DFT results

Compound	Space group	Case	Theory	Elastic Debye temperature [K]
Ga2TaNbO8	Cmmm	at 6 GPa	r2SCAN	592.1
FrCrSe2	No. 166	-	PBEsol	227.5
Li2Y2SiS6	No. 9	-	PBEsol	280.9
LiO2Cl	Cmcm	-	PBEsol	345.0
Ta6Te	No. 15	-	r2SCAN	224.5
ZnAlPSe	R3m	-	PBEsol	368.8
AlGaWO6	No. 163	-	PBEsol	598.6
HfAu4Cd	C2/m	on the lattice of HfAu4Zn	r2SCAN	215.7
K2AgAuO2	No. 12	-	PBEsol	140.1
KAlBiH	No. 156	-	PBEsol	208.0
ScZrTaO6	P-31c	on the lattice of ScTiTaO6	r2SCAN	568.9
NbMoN2	P-6m2	-	r2SCAN	722.0
La3Au3Sb2AsH3	No. 146	-	r2SCAN	262.6
In3Al2PSb4	No. 5	-	MACE-MPA-0+D3(BJ) (machine-learned potential)	221.1
CaCuO2	No. 65	-	PBEsol	453.6
Sr2ZnGeN	No. 11	-	r2SCAN	287.1
tetragonal Pt2Si	-	-	r2SCAN	291.3
CoRu2Sb	No. 225	-	r2SCAN	405.6
MgSc2Ru	No. 123	-	HSE12s	401.3
Y2O	No. 164	-	r2SCAN	330.8
CaNiSi2	No. 63	-	HISS	518.0
TaCu5	Cmmm	-	PBEsol	308.5
Na2NiO3	No. 12	-	PBEsol	600.3
Al3Sb2Se	No. 71	-	r2SCAN	352.7